At the r²SCAN+rVV10 level, a C atom (in C10H31N5Ta; bonded to 3 H and N; one of 10 alike) of reacted Ta(NMe2)5 (turned into C10H31N5Ta (with H from the slab, on O)) on amorphous SiO2 bearing 4.1 OH groups per square nanometer (surface coverage 0.69 nm⁻²) (remark: one small patch, and a learned potential made the glass; the surface is metastable, as it has a lower form; other products may be lower) shows a minimum C–H bond length of 1.09 Å, a longest C-H bond distance of 1.10 Å, a bond distance R(C–N) of 1.45 Å and a z coordinate relative to the highest non-hydrogen atom of the slab without adsorbate of 3.3 Å. According to r²SCAN+rVV10, a 6-layer stack of InSe in AbbA BccB CaaC AbbA BccB CaaC stacking (sites labeled bottom to top, uppercase for anions and lowercase for cations) (remark: not checked against measurements) has a VBM weight on layer 6 from the bottom of 6 %, a conduction band minimum at Γ relative to the top vacuum level of -4.596 eV, a projected weight of the lowest-energy conduction band state on layer 1 from the bottom of 9 %, a projected weight of the lowest-energy conduction band state on layer 2 from the bottom of 17 %, a projected weight of the lowest-energy conduction band state on layer 3 from the bottom of 22 % and a projected weight of the lowest-energy conduction band state on layer 4 from the bottom of 23 %.